r2SCAN meta-GGA predicts that a neutral missing oxygen atom (site 2 of 4) in AuNaS2O8 (space group P21/c, #14) (48-atom cell) has a mean outward shift of the defect site's first shell of neighbours of -0.477 Å and a largest shift of a host atom of 1.354 Å. HSEsol+SOC predicts that the Mg-Au-Cu compound MgAuCu2 (space group I4/mmm, #139) has a computed band gap of 0.00 eV. HISS gives a (100) slab of calcium zirconium oxide Ca2ZrO4 (space group Pbam, #55) (14.2 Å film) an ionization energy of 7.22 eV. revTPSS gives Ni3IrCo2GeSi5 (space group Pmm2, #25) a density of states within about 0.4 eV of the Fermi level of 0.368 states/eV per atom, a spin polarisation near the Fermi level of -12.90 % and a largest spin moment on one atom of 0.562 μB. GGA-PBEsol predicts that SrAu2Cu (space group R-3m) has a computed band gap of 0.00 eV. r2SCAN meta-GGA predicts that a neutral missing lanthanum atom (site 2 of 5) in La-Y-Al compound La14YAl (space group P4/mmm, #123) (32-atom cell) has a density of states within about 0.4 eV of the Fermi level of 1.484 states/eV per atom. PBEsol+DMFT gives a neutral missing palladium atom in calcium cobalt palladium germanide CaCoPdGe2 (space group I-4m2, #119) (25-atom cell) a largest lasting moment of a d shell in the paramagnet of 0.533 μB and a largest instantaneous moment of a d shell of 1.480 μB. Experimentally, bulk BaTa2O6 (orthorhombic) has a band gap of 4.1 eV. HISS+SOC predicts that a (110) slab of barium tantalum oxide BaTa2O6 (space group C2/m, #12) (14.3 Å film) has a computed band gap of 6.52 eV. HSE06 hybrid DFT predicts that a sulfur dopant on an oxygen site (next to 1 Mo) in lanthanum molybdenum oxide La6MoO12 (space group R-3, #148) (8.33% S) has a lattice constant c of 10.16 Å, a mean distance from the doped site to its nearest neighbour of 2.620 Å and a change in volume per atom of 6.260 %. PBEsol+D3(BJ) predicts that GaIn5As4Sb2 (space group Pmm2, #25) has a computed gap between filled and empty levels of 0.000 eV. r²SCAN+SOC predicts that a (110) slab of Ta-Nb-V-W compound TaNbVW (space group F-43m, #216) (4.5 Å film) has a surface energy of 2.73 J/m². HISS gives a 2D form of AgBrCl (space group Cm, #8) (1 layer) a computed band gap of 0.00 eV. GGA-PBEsol gives a neutral missing strontium atom in potassium strontium bromide KSrBr3 (space group R-3, #148) (30-atom cell, from the pure elements) a formation energy of 7.35 eV. r2SCAN meta-GGA predicts that an indium dopant on a zinc site (site 7 of 7) in ordered Hg0.125Zn0.875S0.875Te0.125 (space group Pm, #6) (1 in 14) has a lattice constant a of 6.883 Å, a lattice constant b of 3.920 Å, a lattice constant c of 12.98 Å, a mean distance from the doped site to its 4 nearest neighbours of 2.606 Å and a change in volume per atom of 2.408 %. HSE06 hybrid DFT gives a neutral carbon interstitial defect in ordered Hf0.25Zr0.75 (space group Pmm2, #25) (32-atom cell, Zr-rich) (remark: doubtful: it includes the strain energy of another functional's geometry) a formation energy of -2.06 eV. HSE06 hybrid DFT gives a (010) slab of scandium bismuth oxide ScBiO3 (space group P21/c, #14) (11.1 Å film) a mean distance to the nearest neighbour of 2.069 Å, a distance between the film's outermost nuclei of 9.819 Å and a shortest distance between two atoms of 2.005 Å.